{"formula": "hcp silver", "sg": "#194", "case": "(0001) facet, 7.0 Å film", "xc": "MACE-MPA-0 (machine-learned potential)", "surface energy [J/m²]": 0.69, "experiment": "Ag (Fm-3m): mean surface energy = 1.14 J/m² (crystal-vapor)"}
{"formula": "TiFe3Co2", "sg": "#65", "case": "(100) facet, 4.0 Å film", "xc": "DFT-PBE", "remark": "doubtful", "surface energy [J/m²]": 2.24}